distorted form of the adsorbate-free c-TaN(100) surface, surface Ta atom (bonded to H and 5 N; 0.6 Å below the adsorbate-free surface's top heavy atom; one of 2 alike) beside intact adsorbed SiH4, 0.65 nm⁻² coverage; PBEsol ΔSCF on r²SCAN+rVV10 geometries (remark: its lab check passed, but had no case like this; the thin slab distorts; the surface is metastable, as it has a lower form; the slab is probably too thin, so it may be 0.4 eV off; its calibration, in a metal, may not carry over; at best metastable, as a reacted form is lower); Ta 4f7/2 core-electron binding energy (CEBE) from EF on a scale anchored to one measured line: 23.62 eV